crystal  case  functional  remark  deformation energy of the surface [eV]  deformation energy of the adsorbate [eV]  interaction energy of the deformed adsorbate and surface [eV]  nonlocal dispersion term of the adsorption energy [eV]  zero-point energy change on adsorption [eV]  highest harmonic wavenumber of the adsorbate [cm-1]
H<sub>2</sub>O on fluorinated monoclinic HfO<sub>2</sub>(001) with F_br at 7.6 nm⁻²  adsorbed without dissociation, 0.95/nm²  r²SCAN+rVV10  one of several forms of this termination; the surface is metastable, as it has a lower form  0.27  0.04  -1.67  -0.15  0.12  3812